{"compound": "Hg2ZnSe3", "space_group": "P-3m1", "method": "DFT-r2SCAN", "heat of formation [eV atom⁻¹]": -0.2}